DFT results

| crystal | space group | functional | R(450 nm) [%] | R(550 nm) [%] | R(633 nm) [%] | R(650 nm) [%] |
|---|---|---|---|---|---|---|
| hcp Er | - | DFT-r2SCAN | 53 | 54 | 50 | 51 |
| Au3Ca4Ga | No. 25 | DFT-r2SCAN | 40 | 53 | 66 | 67 |
| InMo3Se3 | No. 176 | r2SCAN+rVV10 | 47 | 50 | 47 | 46 |
| AgPdZn4 | No. 65 | DFT-r2SCAN | 50 | 71 | 77 | 78 |
| MgPd6In | I4mm | DFT-r2SCAN | 59 | 62 | 62 | 63 |
| LaPdRhSn | No. 164 | DFT-r2SCAN | 45 | 45 | 49 | 50 |
| Ag3Sr2 | No. 71 | DFT-r2SCAN | 62 | 64 | 67 | 67 |
| Al3CuHf2 | No. 194 | DFT-r2SCAN | 51 | 54 | 54 | 54 |
| MgZr3Rh2 | P4mm | DFT-r2SCAN | 54 | 50 | 53 | 53 |
| Co2Ga3V | No. 123 | DFT-r2SCAN | 49 | 54 | 61 | 61 |
| CHf2P | No. 194 | DFT-r2SCAN | 41 | 40 | 43 | 43 |
| Ba3Ge2Zn3 | No. 63 | DFT-r2SCAN | 43 | 43 | 47 | 48 |